We ran DFT-r2SCAN on HfSnSi2O8 (I-4m2, #119) and found that its lowest optical phonon at the zone centre (negative if imaginary) is 144.8 cm⁻¹, its mean lattice thermal conductivity at 300 K is 11.96 W/(m K), its lattice thermal conductivity across the c axis at 300 K is 11.99 W/(m K), its lattice thermal conductivity along the c axis at 300 K is 11.88 W/(m K) and its mean lattice thermal conductivity at 300 K with a single isotope of each element is 12.04 W/(m K).